First-principles data

compound & space group & system & functional & remark & result \\
\hline
(100)-oriented tetragonal Au2Cu2Sn surface & P4/mbm & thickness t = 13.8 Å & r²SCAN & - & mean distance to the nearest neighbour 2.614 Å; distance between the film's outermost nuclei 12.30 Å; shortest distance between two atoms 2.530 Å \\
Ag3Cu & P63/mmc & (10-10) surface, 9.7 Å film & LDA (VWN) & - & density of states within about 0.2 eV of the Fermi level 0.273 states/eV per atom \\
(100)-oriented tetragonal BaCaZn surface & P4/nmm & thickness t = 9.6 Å & r²SCAN & - & work function 2.71 eV \\
(100)-oriented monoclinic NiAl2 surface & C2/m & thickness t = 6.4 Å & r²SCAN & doubtful & density of states within about 0.2 eV of the Fermi level 0.465 states/eV per atom \\
rhombohedral OsTlO3 & R-3 & - & HISS & doubtful: the gap is so narrow that the bands may be crossed or inverted & calculated band gap 0.06 eV \\
tetragonal ordered Mg0.5Zn0.5Sc & P4/mmm & neutral antisite Sc on the Zn sublattice (ScZn), vs. pure elements, 32 atoms/cell & HSE & doubtful: it includes the strain energy of another functional's geometry & defect formation energy 1.49 eV \\
LaPdMnGe2 & I-4m2 & - & GGA-PBEsol & - & calculated band gap 0.00 eV \\
hexagonal Ni2AgIn & P-6m2 & Cu dopant on an Ag site (CuAg) (site 2 of 3), on 1 of 9 sublattice sites & HSE & - & substitution energy 0.12 eV \\